Simulation summary

At the r²SCAN level, the (010) surface of Zr3Ti2TaN6 [C2/m] (14.0 Å film) shows a γ_surf of 2.60 J/m^2.
According to PET-OMAD-S (machine-learned potential), the (001) surface of ZrAgAl [Cmcm] (10.8 Å film) has a γ_surf of 1.46 J/m^2.
According to HSE, an YCr6Ge6(10-11) slab [No. 191] (11.6 Å film) (remark: doubtful: it includes the strain energy of another functional's geometry) has a γ_surf of 1.96 J/m^2.
At the GGA-PBEsol level, an AlBiS2(010) slab [No. 13] (10.5 Å film) shows a γ_surf of 0.54 J/m^2.
According to DFT-LDA, a D022 vanadium trialuminide(100) slab [No. 139] (7.5 Å film) (remark: doubtful: it includes the strain energy of another functional's geometry) has a γ_surf of 2.26 J/m^2.
According to r²SCAN, an YGeS(101) slab [No. 129] (10.3 Å film) has a γ_surf of 0.91 J/m^2.
At the HSE12s level, the (010) surface of TiSi [Cmcm] (14.0 Å film) (remark: doubtful: it includes the strain energy of another functional's geometry) shows a γ_surf of 2.13 J/m^2.
According to HISS, a BaScAuS3(110) slab [No. 63] (7.6 Å film) (remark: doubtful: it includes the strain energy of another functional's geometry) has a γ_surf of 0.40 J/m^2.
According to PET-MAD-S 1.6 (machine-learned potential), the (11-20) surface of BeHfSi [P63/mmc] (9.2 Å film) has a γ_surf of 2.31 J/m^2.
At the r2SCAN+SOC level, the (001) surface of Ca2Pd2Au3 [C2/m] (12.8 Å film) (remark: doubtful: it includes the strain energy of another functional's geometry) shows a γ_surf of 1.18 J/m^2.
According to HSE, a V5Cr4Zn(101) slab [No. 123] (8.6 Å film) (remark: doubtful: it includes the strain energy of another functional's geometry) has a γ_surf of 3.02 J/m^2.
According to BLYP, a CaNiSi3(100) slab [No. 107] (8.1 Å film) (remark: doubtful: it includes the strain energy of another functional's geometry) has a γ_surf of 0.50 J/m^2.